First-principles data

Task: estimate the transition-state theory on r2SCAN+rVV10 result for the reaction Mo(NMe2)4 → C8H23MoN4* + H* (by C-H scission; Mo(NMe2)4 = tetrakis(dimethylamido)molybdenum) on bare W(110) (1.13 nm² cell, gas at 10 Pa) (remark: this method missed its lab check on sticking probabilities; a lower, reacted state exists; other bonds change too; with estimated vibrations).
Answer: log10 k_r (reverse reaction, k_r in s⁻¹) at 250 °C -5.3 and log10 of the reaction probability at 250 °C 0.0

Task: estimate the transition-state theory on rev-vdW-DF2//r2SCAN+rVV10 result for the reaction AlMe2(OiPr) → AlMe(OiPr)* + Me* (AlMe2(OiPr) = isopropoxodimethylaluminium) at a full inhibitor layer of acetylacetone (enol) (bound by Hacac → C5H7O2* + ½ H2; 2.5 per nm²), less one molecule per cell, on bare ruthenium(0001) (at a gas pressure of 10 Pa, in a 1.57 nm² simulation cell) (remark: not checked against measurements; other bonds change too; with estimated vibrations).
Answer: log10 k_r (reverse reaction, k_r in s⁻¹) at 250 °C -0.5

Task: estimate the transition-state theory on r2SCAN+rVV10 result for the reaction [C2H3O2]* + MoCp2H2 → H* + [C2H3O2]MoH(C5H5)2* (MoCp2H2 = bis(cyclopentadienyl)dihydridomolybdenum) at a full inhibitor layer of acetic acid (bound by AcOH → C2H3O2* + ½ H2; 5.6 per nm²), less one molecule per cell, on pristine TiN(100) (at a gas pressure of 10 Pa, in a 1.78 nm² simulation cell) (remark: not checked against measurements; a spectator ligand has slipped on or left its metal; from a constrained structure, not a true saddle; the constraint may raise the top; with estimated vibrations).
Answer: log10 k_r (reverse reaction, k_r in s⁻¹) at 250 °C 3.3